- wurtzite aluminum nitride, Be incorporated on the Al sublattice paired with Ge incorporated on the Al sublattice (BeAl–GeAl), charge +1, spin 1/2, about C1 symmetry, nucleus: Al with 4 N at 1.86 to 1.90 Å, 1.89 Å from the atom with the most spin: HSE quadrupole coupling eQVzz/h of ²⁷Al 4.78 MHz, field-gradient asymmetry η 0.41, net spin on the atom (in its Voronoi cell) -0.002 electrons, net s spin on the atom (in its PAW sphere) -0.003 electrons, net p spin on the atom (in its PAW sphere) -0.005 electrons, net d spin on the atom (in its PAW sphere) 0.004 electrons
- theta-aluminum oxide, N incorporated on the O sublattice paired with a vacancy on the Al sublattice (NO–VAl), charge 0, spin 1, on the Al site with 4 O at a mean 1.77 Å and the O site with 3 Al at a mean 1.83 Å, about Cs symmetry, nucleus: Al with 4 O at 1.76 to 1.84 Å and 1 N at 2.30 Å, 2.3 Å from the atom with the most spin, mean of 2 alike: PBEsol on HSE06 geometries quadrupole coupling eQVzz/h of ²⁷Al 6.29 MHz, net spin on the atom (in its Voronoi cell) 0.015 electrons